compound	case	theory	remark	lower limit of log10 r_uptake(Cu(111)) − log10 r_uptake(Ta2O5) at 150 °C	lower limit of log10 r_uptake(Cu(111)) − log10 r_uptake(Ta2O5) at 250 °C	lower limit of log10 r_uptake(Cu(111)) − log10 r_uptake(Ta2O5) at 350 °C	log10(uptake rate on Cu(111) / uptake rate on Ta2O5) at 150 °C, upper limit	log10(uptake rate on Cu(111) / uptake rate on Ta2O5) at 250 °C, upper limit	log10(uptake rate on Cu(111) / uptake rate on Ta2O5) at 350 °C, upper limit
clean (111) surface of copper in comparison with amorphous Ta2O5 bearing 4.7 OH per square nanometer	initial uptake of HfCl4 after the inhibitor butylphosphonic acid (100 Pa; a full layer wherever it stays), p_precursor = 10 Pa	transition-state theory on optB88-vdW//r2SCAN+rVV10 (no better than guessing on published processes)	r2SCAN+rVV10 missed its lab check on sticking probabilities; first steps on ideal surfaces, not a film's selectivity; one patch of a glass that a learned potential made; the limits are for a further step that takes 1 s or no time; the slab has a lower form; this approach missed its lab check on selectivity; uptake on Cu(111) is rough; uptake on Ta2O5 may be too low	-7.7	-8.5	-9.0	-1.9	-1.3	-0.8